DFT results

compound & symmetry & functional & net magnetic moment μ [μB/atom] \\
\hline
Ti3Cu2Au & P4mm & r²SCAN & 0.00 \\
HfZrCoRh & No. 216 & r²SCAN & 0.42 \\
MgFe6As4 & No. 187 & r²SCAN & 0.01 \\
K3MgMn2Cl9 & No. 164 & r2SCAN+U+rVV10 & 0.00 \\